DFT results

1. LiSbBr4 (P2/m): r2SCAN+rVV10 volume per atom 28.9 Å3/atom